Computed values

| Formula | Symmetry | Functional | Remark | Energy of mixing from Ag3In and Cd3In in the Pm-3m structure [meV/atom] |
|---|---|---|---|---|
| tetragonal In$_{2}$AgCd$_{5}$ | I4/mmm | PBEsol | doubtful: the cell and its end members may not have kept one structure | 12.44 |